Mg2BaS3(010) (Immm, orthorhombic) (5.2 Å film) was studied in GAM, where its IP equals 5.35 eV.
AlSc2Y2N5(110) (C2/m, monoclinic) (12.1 Å film) was studied in r2SCAN+rVV10, where its IP equals 3.08 eV.
Within N12-SX, Si(010) (P21/m, monoclinic) (3.8 Å film, hydrogen-capped) is found to have an IP of 6.04 eV.
The (001) surface of scheelite-type BaWO4 (I41/a) (9.4 Å film) was studied in DFT (PBEsol), where its IP equals 7.00 eV.
Within DFT (PBEsol), Y3LaS6(010) (P21/m, monoclinic) (7.9 Å film) is found to have an IP of 5.56 eV.
A two-dimensional (2D) nanosheet of Sb2SSe2 (R-3m, rhombohedral) (2 layers) was studied in TASK, where its IP equals 5.22 eV.
ScAsTe(010) (Pnma, orthorhombic) (7.8 Å film) was studied in HISS, where its IP equals 5.17 eV.
Within HSE06 hybrid DFT, a thin (10-10)-oriented layer of RhAgRb2Cl6 (about 12 Å thick (on the ordered crystal's own axes)) is found to have an IP of 5.91 eV.
KBr2(010) (C2/m, monoclinic) (9.8 Å film) was studied in vdW-DF-cx, where its IP equals 5.98 eV.
Within rVV10, a two-dimensional (2D) nanosheet of CoTeBr (C2/m, monoclinic) (3 layers) is found to have an IP of 5.15 eV.
A (11-20) film of SrGeF (about 8 Å thick (on the ordered crystal's own axes), with Pb for the outermost Ge) was studied in HSE06 hybrid DFT (remark: doubtful), where its IP equals 3.55 eV.
Sc4La2Ge3O2(101) (I4/mmm, tetragonal) (8.4 Å film) was studied in r2SCAN meta-GGA, where its IP equals 2.66 eV.